| compound | space group | case | method | remark | result |
|---|---|---|---|---|---|
| monoclinic InGaAl2BAs5 | #8 | - | PET-OMAD-S (machine-learned potential) | without LO-TO splitting | highest phonon wavenumber at q = 0 (without LO–TO splitting) 579 cm⁻¹ |
| trigonal intermetallic Nb2Ti3V4 | #164 | - | SevenNet-l3i5 (machine-learned potential) | doubtful: it relaxed to a cell whose proportions differ from the given one's by over 8% | C44 31.00 GPa; Poisson's ratio (Voigt–Reuss–Hill average) 0.417; polycrystalline P-wave velocity 5.305 km/s; S-wave velocity of the polycrystalline material 2.003 km/s; θD from elastic constants 270.8 K |
| rhombohedral In6O (indium oxide) | #166 | - | PET-OMAD-S (machine-learned potential) | without LO-TO splitting | highest phonon wavenumber at q = 0 (without LO–TO splitting) 473 cm⁻¹ |
| tetragonal intermetallic V4Fe4Zn3Cu | #107 | - | SevenNet-0 (machine-learned potential) | - | formation energy -0.12 eV per atom |
| SrCu2Se4 | I41/a | - | PET-OMat-S (machine-learned potential) | - | formation energy -0.59 eV per atom |
| rhombohedral Sn7Pb6Si (tin lead silicide) | #160 | - | N12 | doubtful: it includes the strain energy of another functional's geometry | formation energy 0.27 eV per atom |
| monoclinic Ca4SnGeSe6 | #12 | - | SevenNet-l3i5 (machine-learned potential) | - | formation energy -1.41 eV per atom |
| tetragonal Ca2ZrO2Se2 | #139 | - | PBEsol | - | lowest q = 0 optical phonon frequency ν_opt (minus sign if imaginary) -87.34 cm⁻¹; average ε∞ 6.737; isotropically averaged refractive index n(λ → ∞) 2.595 |
| rhombohedral COTe | #160 | - | r2SCAN+D3(BJ) | - | mean atomic volume 27.5 Å³ per atom |
| tetragonal K2BaPtO4 (potassium barium platinum oxide) | #119 | +1% equibiaxial strain in (001) | SevenNet-0 (machine-learned potential) | - | mean atomic volume 19.0 Å³ per atom |
| Ti2AlC | R3m | on the lattice of Ti2GaC | r2SCAN | - | density of states N(E) averaged over approximately EF ± 0.2 eV 0.309 states/eV per atom; average vF 4.575 10⁵ m/s |
| triclinic Sc2W2BC2 | #1 | +1.6% equibiaxial strain in (001) | PBEsol | - | mean atomic volume 13.3 Å³ per atom |
| Y3AlTe6 | R-3 | - | GW (G0W0 from HSE06) | - | calculated smallest direct gap 2.099 eV |
| rhombohedral Pb4HgS5 (lead mercury sulfide) | #166 | - | HSE06 | - | calculated smallest direct gap 1.025 eV |
| tetragonal SnSiAs2 | #122 | - | AM05 | - | mean atomic volume 23.3 Å³ per atom |
| tr3-calcium disilicide | - | - | HSE06 | - | density of states N(E) averaged over approximately EF ± 0.2 eV 0.183 states/eV per atom; average vF 4.364 10⁵ m/s |